Calculated properties

1T-VTe2 (P-3m1, #164), spins alternating (0001) planes | MS-PBEl | N(E) within ~0.4 eV of EF 0.590 states/eV per atom | max. atomic spin moment ms 1.530 μ_B
tetragonal HfAc2N2S2 (I4/mmm, #139) | GGA-PBEsol | E_form -2.01 eV atom⁻¹
trigonal Ge3Sn4 (P-3m1, #164) | LAK (remark: doubtful: it includes the strain energy of another functional's geometry) | E_form 0.42 eV atom⁻¹
monoclinic C7H8S (P21, #4), +3.6% biaxial strain in the (010) plane, other dimensions held | M08-HX | calculated minimum direct energy gap 6.805 eV
tetragonal InAgSr6 (I4/mmm, #139), +0.75% uniaxial strain along [110] | AM05 | N(E) within ~0.2 eV of EF 0.938 states/eV per atom
trigonal Ga7InSe5S3 (P3m1, #156) | MGGAC | calculated bandgap energy 2.04 eV
monoclinic Ag2B2S2TeSe (C2, #5) | r²SCAN | hole effective mass (harmonic mean over directions) 0.544 mₑ
tetragonal AlFe3Ta2 (P4/mmm, #123) | DFT-LDA | N(E) within ~0.2 eV of EF 0.762 states/eV per atom | spin polarization near the Fermi level 54.56 % | max. atomic spin moment ms 0.824 μ_B